Calculated properties

* NiCoPS3 (Pmn21), double counting: following, kelvin: 600: PBEsol+DMFT at 600 K magnetic ions' share of the states at the poorer edge of that gap 0.0 %
* monoclinic AlNi2Li3O6 (C2/m), double counting: following, kelvin: 600: PBEsol+DMFT at 600 K magnetic ions' share of the states at the poorer edge of that gap 46 %
* orthorhombic V2MnO5 (Cmcm), double counting: following, kelvin: 600: PBEsol+DMFT at 600 K magnetic ions' share of the states at the poorer edge of that gap 86 %
* monoclinic CrKP2S7 (C2): PBEsol+DMFT at 600 K magnetic ions' share of the states at the poorer edge of that gap 51 %
* hexagonal GaIn2MnO6 (P-6m2), double counting: following, kelvin: 600: PBEsol+DMFT at 600 K magnetic ions' share of the states at the poorer edge of that gap 61 %
* cubic K2FeO4 (dipotassium ferrate) (Fd-3m), double counting: following, kelvin: 600: PBEsol+DMFT at 600 K magnetic ions' share of the states at the poorer edge of that gap 46 %
* tetragonal PdCsF4 (P4/mbm), double counting: following, kelvin: 600: PBEsol+DMFT at 600 K magnetic ions' share of the states at the poorer edge of that gap 78 %
* monoclinic NiNa4SbO6 (C2), double counting: following, kelvin: 600: PBEsol+DMFT at 600 K magnetic ions' share of the states at the poorer edge of that gap 0.0 %
* monoclinic FeRbCl3 (C2/c): PBEsol+DMFT at 600 K magnetic ions' share of the states at the poorer edge of that gap 93 %
* orthorhombic MnPbK2S4 (I222), double counting: following, kelvin: 600: PBEsol+DMFT at 600 K magnetic ions' share of the states at the poorer edge of that gap 0.0 %
* tetragonal FeCa2O3Br (P4/nmm): PBEsol+DMFT at 600 K magnetic ions' share of the states at the poorer edge of that gap 57 %
* hexagonal perovskite rubidium cobalt trichloride: PBEsol+DMFT at 600 K magnetic ions' share of the states at the poorer edge of that gap 86 %